r2SCAN+rVV10 run on BaPTe₃ [P2₁/c, no. 14] finished: nearest neighbours (P–P) = 2.27 Å, nearest neighbours (P–Te) = 2.43 Å, nearest neighbours (Ba–Te) = 3.56 Å
r2SCAN run on Gd₂Si₄CN₆ [P2₁/c, no. 14] finished: nearest neighbours (Si–N) = 1.72 Å, nearest neighbours (Si–C) = 1.87 Å, nearest neighbours (Gd–N) = 2.35 Å
r2SCAN run on La₂Pd₄InSi₃ [P4̄m2, no. 115] finished: nearest neighbours (Pd–Si) = 2.42 Å, nearest neighbours (Pd–In) = 2.64 Å, nearest neighbours (La–Pd) = 3.27 Å
r2SCAN run on CuMnIO₆ [P4₂nm, no. 102] finished: nearest neighbours (I–O) = 1.90 Å, nearest neighbours (Mn–O) = 1.94 Å, nearest neighbours (Cu–O) = 2.00 Å
r2SCAN run on CsC₈ [P6₂22, no. 180] finished: nearest neighbours (C–C) = 1.43 Å, nearest neighbours (Cs–C) = 3.32 Å
r2SCAN+U run on Ba₃Ce₂O₆ [C2/m, no. 12] finished: nearest neighbours (Ce–O) = 2.23 Å, nearest neighbours (Ba–O) = 2.49 Å
r2SCAN run on garnet-type Na₃Li₃Sc₂F₁₂ finished: nearest neighbours (Li–F) = 1.84 Å, nearest neighbours (Sc–F) = 2.02 Å, nearest neighbours (Na–F) = 2.40 Å
r2SCAN run on Ra(BF4)Cl [Pmn21] finished: nearest neighbours (B–F) = 1.39 Å, nearest neighbours (Ra–F) = 2.79 Å, nearest neighbours (Ra–Cl) = 3.20 Å